Simulation summary

formula & system & functional & remark & smallest bond length between Si of the adsorbate and Mo of the surface [Å] & smallest bond length between H of the adsorbate and Mo of the surface [Å] & r$_{max}$(Si–H), adsorbate-internal bonds [Å] \\
\hline
SiH3 adsorbed on Mo(110) precovered with 6.2 I per nm² & 1.12 nm² cell & rev-vdW-DF2 & an adsorbed state may be short-lived & 2.57 & 1.90 & 1.63 \\